Calculated properties

Within PBE-D4, GME-SiO2 (250 K, 1 bar) (10% CF4 in N2) is found to have a selectivity factor of 10.1.